DFT results

When orthorhombic MgHgTe2 (#31) is calculated with DFT-r2SCAN, the ΔH_f is -0.55 eV atom⁻¹. When Au2P2Se3S (P1) is calculated with rVV10, the ΔH_f is -0.04 eV atom⁻¹. When cubic MgAuIn (#216) is calculated with DFT-HSE06 (remark: doubtful: it includes the strain energy of another functional's geometry), the ΔH_f is -0.41 eV atom⁻¹. We ran DFT-PBEsol on rhombohedral Mg3NbSbO8 (#160) and found that its ΔH_f is -2.33 eV atom⁻¹.